* TaPt2 (Immm), at 6 GPa: MACE-MPA-0 (machine-learned potential) lowest optical phonon at the zone centre (negative if imaginary) 95.98 cm⁻¹
* HgZn5Se6 (C222): PBEsol lowest optical phonon at the zone centre (negative if imaginary) 37.52 cm⁻¹
* Cd4SnS3Se2 (Imm2): r2SCAN lowest optical phonon at the zone centre (negative if imaginary) 28.59 cm⁻¹
* PdPt5Ag2 (Immm), +0.8% uniaxial strain along [001]: EAM (force field) lowest optical phonon at the zone centre (negative if imaginary) 67.27 cm⁻¹
* bismuthinite (Bi2S3) (Pnma), +3.6% shear strain between [010] and [100]: rVV10 lowest optical phonon at the zone centre (negative if imaginary) 16.25 cm⁻¹
* HgInCl (F-43m): vdW-DF2 lowest optical phonon at the zone centre (negative if imaginary) 50.89 cm⁻¹
* Cd3HgSTe3 (P3m1): r2SCAN lowest optical phonon at the zone centre (negative if imaginary) 19.21 cm⁻¹, mean lattice thermal conductivity at 300 K 1.412 W/(m K), lattice thermal conductivity across the c axis at 300 K 1.562 W/(m K), lattice thermal conductivity along the c axis at 300 K 1.112 W/(m K), mean lattice thermal conductivity at 300 K with a single isotope of each element 1.423 W/(m K)
* Cu4TiS4 (I-42m): PBEsol lowest optical phonon at the zone centre (negative if imaginary) 80.95 cm⁻¹, mean lattice thermal conductivity at 300 K 4.962 W/(m K), lattice thermal conductivity across the c axis at 300 K 5.373 W/(m K), lattice thermal conductivity along the c axis at 300 K 4.139 W/(m K), mean lattice thermal conductivity at 300 K with a single isotope of each element 5.003 W/(m K)